Simulation summary

## a-InGaZnO4 (low density, 5.53 g/cc), O atom (of a hydroxyl; neighbours Zn at 1.99 Å (which has 4 O), Ga at 2.07 Å (5 O), In at 2.22 Å (3 O); H at 0.970 Å; 0.97 Å from the defect) at interstitial H (charge -1; as a hydroxyl; nearest metals Zn at 2.5 Å, Ga at 2.6 Å, In at 2.7 Å, Zn at 2.8 Å and Ga at 3.0 Å)
HSE06 ΔSCF on r2SCAN geometries results
remark: a learned potential made the glass; the structure isn't a minimum in HSE06; metals trap two of the electrons, and in HSE06 such forms are almost never as stable as charge +1; includes a lasting rearrangement of the glass; without the cell's charged background, about 0.2 eV higher per unit of positive charge
core-level O 1s binding-energy shift (relative to its element's mean in the defect-free film): 2.23 eV